DFT results

RPBE//rev-vdW-DF2 run on HI on Si-terminated NbSi₂(101̄2) with 9.8 preadsorbed Si atoms per nm², 1.53 nm² cell (remark: the same calculation in rev-vdW-DF2 missed its lab check on clean surfaces; an adsorbed state may be short-lived) finished: chemisorption or physisorption energy (negative if bound) = 0.15 eV
r²SCAN+rVV10//rev-vdW-DF2 run on H2 adsorbed on Al-terminated γ-TiAl(110) precovered with 17.5 Al per nm², 1.37 nm² cell (remark: the same calculation in rev-vdW-DF2 missed its lab check on clean surfaces; an adsorbed state may be short-lived; the slab's lower magnetic state isn't used) finished: chemisorption or physisorption energy (negative if bound) = -0.02 eV, change in adsorption energy relative to the clean surface (positive = weaker binding) = 0.02 eV